tetragonal Ca2 Cu5 N3 in P4/mmm, #123
functional: r2SCAN
net magnetic moment μ: 0.0 μB/atom

monoclinic molybdenum monosulfide in Pm, #6, without spin polarization
functional: r2SCAN+rVV10
D_calc: 6.21 g/cm³
cohesive energy: 5.21 eV atom⁻¹
total DOS at the Fermi energy: 0.145 per eV per atom

CoTa2O7 in P-1
functional: r2SCAN+U+rVV10
formation energy per atom: -2.4 eV atom⁻¹

CaYFe3NiSi4 in Pmm2, no spin
functional: r2SCAN
formation energy per atom: -0.5 eV atom⁻¹

monoclinic Hf1 N3 Ni1 Y1 in C2/m, #12
functional: r2SCAN
formation energy per atom: -1.4 eV atom⁻¹

triclinic Ba1 Mn1 O5 Ta1 in P-1, #2
functional: r2SCAN+U
D_calc: 7.03 g/cm³
energy relative to the most stable decomposition products: 43 meV/atom

V2RuAg in P4/mmm
functional: r2SCAN
remark: the magnetic order is undecided
net magnetic moment μ: 0.4 μB/atom

AuIn2Bi in R-3m
functional: r2SCAN+rVV10
net magnetic moment μ: 0.0 μB/atom

tetragonal Ag1 Hg2 Te4 Tl1 in I-42m, #121
functional: r2SCAN+rVV10
D_calc: 7.33 g/cm³
energy relative to the most stable decomposition products: 36 meV/atom
cohesive energy: 2.27 eV atom⁻¹
total DOS at the Fermi energy: 0.00 per eV per atom

monoclinic Ba1 O2 Pb1 in C2/c, #15
functional: r2SCANh
volume per atom: 20 Å3/atom

cubic perovskite BaMoO3 in Pm-3m, #221, j: 0.1, double counting: following, bands: pbesol, kelvin: 600
functional: PBEsol+DMFT at 600 K with J = 0.1 eV, paramagnetic
DMFT-calculated electronic gap of the paramagnet: 0.0 eV
effective mass enhancement from dynamical mean-field theory: 1.31
γ per formula unit (DMFT): 7.1 mJ/(mol K²)
maximum persistent local magnetic moment along one axis in the paramagnetic state (DMFT): 0.24 μB
largest instantaneous local magnetic moment along one axis from DMFT: 1.57 μB

cubic Fe3 Na1 O5 in F23, #196
functional: r2SCAN+U
B0: 47 GPa

monoclinic C1 Ta3 Ti1 in Pm, #6
functional: r2SCAN
formation energy per atom: -0.4 eV atom⁻¹

Ir6Ge in P21/m
functional: r2SCAN
volume per atom: 15 Å3/atom

orthorhombic Al1 Cu1 P1 Y1 in Pmmn, #59
functional: r2SCAN+rVV10
volume per atom: 18 Å3/atom

tetragonal Ba1 Ge1 Sb2 in I-42d, #122
functional: r2SCAN
net magnetic moment μ: 0.0 μB/atom

beta-dichromium nitride
functional: PBEsol
D_calc: 6.99 g/cm³
energy relative to the most stable decomposition products: -25 meV/atom
total DOS at the Fermi energy: 1.00 per eV per atom
measured: density = 6.51 g/cm³ (hexagonal, theoretical)

tetragonal In1 N2 Sc2 in I4/mmm, #139
functional: r2SCAN
net magnetic moment μ: 0.0 μB/atom

monoclinic N2 Ti1 V1 in P2/c, #13
functional: r2SCAN
D_calc: 5.70 g/cm³
energy relative to the most stable decomposition products: 52 meV/atom
cohesive energy: 6.33 eV atom⁻¹
total DOS at the Fermi energy: 0.26 per eV per atom

orthorhombic Ba2 Cr1 N4 Sc1 in Cmcm, #63
functional: r2SCAN
site magnetic moment (max.): 0.26 μB
μ_0M_s: 0.08 T
Fermi-level spin polarization magnitude: 87 %

orthorhombic Ca3 Mo1 O5 in Cmcm, #63
functional: r2SCAN+U
site magnetic moment (max.): 0.88 μB
μ_0M_s: 0.00 T
energy of the lowest non-ferromagnetic order relative to the ferromagnetic state: -79 meV per magnetic atom

Ni2In-type barium hydride
functional: r2SCAN
calculated direct band gap: 3.29 eV

PbHg2F6 in Immm
functional: r2SCAN
B0: 94 GPa

hexagonal Fe3 Sc1 V1 Zr1 in P63mc, #186
functional: r2SCAN
net magnetic moment μ: 0.5 μB/atom